Calculations on an oxygen divacancy (VO–VO) in argutite (germanium dioxide) (charge 0, atom: Ge with 3 O at 1.87 to 1.96 Å, 1.3 Å from the defect) with r²SCAN (remark: the vacancy's electrons may be shared out unevenly) yield a Ge Bader charge q (ground state) of 1.49 e and a Δq_Bader(Ge) relative to the pristine bulk of -1.09 e. Calculations on a B–N defect pair (BGe–NGe) in diamond-cubic germanium (defect charge 0, lattice constants taken from experiment) with r²SCAN yield a mean Bader charge on the 3 Ge atoms in the lower-valued of 2 groups at 2.9 Å from the defect centre of 0.10 e, a 3-atom average QTAIM charge for the higher-valued of 2 kinds of Ge site 2.9 Å from the defect centre of 0.50 e, a q_Bader(Ge) averaged over 2 atoms 4.0 Å from the defect center of -0.01 e, a q_Bader(Ge) averaged over 3 atoms 5.0 Å from the defect center of 0.00 e and a q_Bader(Ge) averaged over 3 atoms 5.1 Å from the defect center of -0.02 e. Calculations on a Ge–N defect pair (GeAl–NO) in corundum (alumina) (charge 0, atom: Ge with 1 N at 1.79 Å and 5 O at 1.88 to 2.04 Å, part of the defect) with r²SCAN yield a Ge Bader charge q (ground state) of 2.40 e. Calculations on a surface Ge atom (bonded to H and 2 Ge, and to Br of the adsorbate; level with the adsorbate-free surface's top heavy atom) beside reacted Br2 (split into Br (on Ge) and Br (on Si)) on dimerized (100) surface of Si0.5Ge0.5 with (2×1) periodicity and one hydrogen atom adsorbed on each dimer atom (coverage = 0.82/nm2) with r2SCAN on r2SCAN+rVV10 geometries (remark: one random arrangement of the alloy; other products may be lower) yield a ground-state q_Bader(Ge) of 0.65 e and a q_Bader(Ge) with the core hole (hole charge included) of 0.43 e.